| Formula | Space group | System | Method | Density of states within about 0.4 eV of the Fermi level [states/eV per atom] |
|---|---|---|---|---|
| AgHgLa4MgSn | Pmmm | - | OFR2 | 0.960 |
| La2PdCu3As4 | P-4m2 | neutral Cu-on-La antisite, 30-atom cell | HSE06 | 0.283 |